{"compound": "LiCoF4", "space_group": "P2_1/c", "system": "uniaxial [100] strain of -1%", "method": "GGA-PBE", "remark": "not the ground state", "net magnetic moment μ [μB per atom]": 0.67}
{"compound": "InGa5Te6", "system": "sheet, +2.4% biaxial strain in its plane", "method": "r²SCAN", "ionization potential [eV]": 5.42}